Simulation summary

According to r2SCAN with spin–orbit coupling, Cs₂U₂O₇ [C2/m, monoclinic] (remark: The undoped crystal's own electrons and holes change the coefficient by 10 μV/K or more up to 10¹⁸ per cm³ at 900 K, and the second set's often at heavier doping and lower temperature too. Those values hang on the gap, and on giving electrons and holes the same relaxation time. r2SCAN usually makes a gap too narrow. HSE06 gives these bands a gap of 2.96 eV) has an undoped Seebeck coefficient at 900 K of 150 μV/K.
According to r²SCAN, LaNi₂In [Pmma, orthorhombic] has a dimensionless electron–phonon coupling (EPC) strength λ of 0.39, a Σλ_ν/λ for the three lowest phonon branches (ν = 1–3) of 31 %, a superconducting Tc of 0.15 K, a Tc (anisotropic) of 0.21 K, a McMillan Tc of 0.18 K and a critical temperature Tc estimated with the Allen–Dynes equation of 0.18 K.